First-principles data

When an O atom (bonded to 2 In and 2 Ga; 3.80 Å from the defect) at interstitial H (charge -1; as H on metal; nearest metals Ga at 1.9 Å, In at 1.9 Å, Ga at 3.2 Å, Ga at 3.2 Å and Ga at 3.4 Å) in InGaZnO4 (amorphous) is calculated with HSE06 on r²SCAN geometries (remark: such values missed their lab check; a learned potential made the glass; usually not the lowest form at this charge; includes a lasting rearrangement of the glass), the NQCC C_Q for ¹⁷O is 2.87 MHz.